Computed values

With r2SCAN, we obtain for Cu2Mg7O9 [P-1] a hole mass (at 4° from a) of 4.4 m_e, a hole mass (at 11° from b) of 19 m_e and a hole mass (at 11° from the normal to the ab plane) of 40 m_e.
With r2SCAN+rVV10 shifted to the HSE06 gap, we obtain for Sb(TeO3)Cl [Pnma] an onset of direct absorption at 1 per μm of 4.65 eV, a calculated onset above band gap of 0.17 eV, an onset of direct absorption at 10 per μm of 4.94 eV, a direct absorption at 589 nm of 0.00 per μm and an efficiency of an ideal solar cell 0.5 μm thick by direct absorption of 0.0 %.
Calculations on anti-Ruddlesden-Popper Ca4P2O with HSE06 yield a calculated band gap of 2.05 eV.
Calculations on K4U3PuO12 [Im-3m] with r2SCAN+U yield a formation energy of -3.10 eV/atom.
With r2SCAN, we obtain for NiMnTe [F-43m] a permittivity at 633 nm (ε1) of 18 and a permittivity at 633 nm (ε2) of 12.
Calculations on CrWF6 [R-3] with r2SCAN+U yield an effective density of valence states at 300 K of 4e+20 per cm³, a distance to the next valence band of its spin of 0.03 eV and a distance to the valence top of the other spin of 1.60 eV.
With r2SCAN, we obtain for Mg5NiAg6 [Immm] a wavelength (dip in reflectance) of 520 nm and a reflectance (dip in reflectance) of 67 %.
Calculations on C12H20MgN2 [P-1] with r2SCAN+rVV10 yield a nearest neighbours (H–C) of 1.08 Å, a nearest neighbours (N–C) of 1.30 Å, a nearest neighbours (C–C) of 1.39 Å and a nearest neighbours (N–Mg) of 2.11 Å.
Calculations on Li2CoBr4 [P2/m] with r2SCAN+U yield a field gradient Vzz (Co) of 8.03 ×10²¹ V/m², a field gradient's asymmetry (Co) of 0.23, a quadrupole coupling size (Co) of 81.5 MHz and a highest NQR line (Co) of 17.4 MHz.
Calculations on Ag4TeSe [C2/c] with r2SCAN yield a mean Bader charge (Ag) of 0.25 e, a mean Bader charge (Te) of -0.37 e and a mean Bader charge (Se) of -0.64 e.
Calculations on Gd2CuO4 [Cmce] with r2SCAN yield a shear modulus of 45.8 GPa, a Young's modulus of 123 GPa, a Poisson ratio of 0.35, a density of 8.14 g/cm³, a hydrostatic bulk modulus of 129 GPa and a universal anisotropy index of 7.3.
Calculations on MgAlSi [P4/nmm] with r2SCAN yield a colour CIELAB (L*) of 70, a colour CIELAB (a*) of 4, a colour CIELAB (b*) of -22 and a colour CIELAB (C*) of 22.